DFT results

Cd$_{2}$PbSnBr$_{4}$I$_{4}$ (P$\bar{1}$, no. 2)
functional: rVV10
remark: doubtful: it relaxed to a cell whose proportions differ from the given one's by over 8%
conduction-band effective mass: 0.32 m₀